Simulation summary

HSE06 gives a (11-20)-oriented surface of NbV2C2 (space group R-3m) (7.5-Å-thick slab) a calculated E_gap of 0.0 eV.

r²SCAN+rVV10 predicts that a (11-20)-oriented surface of LaFe2Si (space group R-3m) (4.0-Å-thick slab) has a calculated E_gap of 0.0 eV.

HSE06 gives the (010) surface of PdNi2Ge2 (space group Pm) (12.9 Å film) a calculated E_gap of 0.0 eV.

r2SCAN gives Ba4In2Te5Se3 (space group P1) a calculated E_gap of 0.0 eV.

HSE12+SOC gives a 2D sheet of ZnSbI (space group Cmcm) (2L) a calculated E_gap of 1.5 eV.

r2SCAN predicts that the (001) surface of Au2Cu (space group I4/mmm) (11.4 Å film) has a calculated E_gap of 0.0 eV.

PBEsol gives a (111)-oriented surface of Cu3Zn (space group Pm-3m) (6.3-Å-thick slab) a calculated E_gap of 0.0 eV.

HSEsol+SOC predicts that Bi2Sb4STe8 (space group Cm) (remark: doubtful: the gap is so narrow that the bands may be crossed or inverted) has a calculated E_gap of 0.1 eV.